Simulation summary

We ran ωB97X-D3(BJ) on the product complex of the gas-phase ligand exchange Ru(acac)2(CO)2 + AlH3 → RuH(acac)(CO)2 + AlH2(acac) (singlet; acac: acetylacetonate) and found that its Ru-O distance (bond that the reaction breaks) is 3.54 Å, its Ru-O Mayer bond order (bond that the reaction breaks) is 0.00, its Al-H distance (bond that the reaction breaks) is 4.09 Å, its Al-H Mayer bond order (bond that the reaction breaks) is 0.00, its Ru-H distance (bond that the reaction forms) is 1.61 Å and its Ru-H Mayer bond order (bond that the reaction forms) is 0.90.

We ran ωB97X-D3(BJ) on the product complex of the gas-phase ligand exchange Ru(acac)2(CO)2 + Al(CH3)2Cl → Ru(acac)Cl(CO)2 + Al(acac)(CH3)2 (singlet; acac: acetylacetonate) and found that its Ru-O distance (bond that the reaction breaks) is 2.14 Å, its Ru-O Mayer bond order (bond that the reaction breaks) is 0.27, its Al-Cl distance (bond that the reaction breaks) is 4.16 Å, its Al-Cl Mayer bond order (bond that the reaction breaks) is 0.00, its Ru-Cl distance (bond that the reaction forms) is 2.37 Å and its Ru-Cl Mayer bond order (bond that the reaction forms) is 0.87.